Computed values

Within ωB97M-V//ωB97X-D3(BJ), the Mo(CO)(PF3) + CO⁺ product channel in the gas-phase dissociation of Mo(CO)2(PF3)⁺ (remark: not checked against measurements; a ground state's spin is unsure) is found to have a 0 K dissociation energy of 8.89 eV.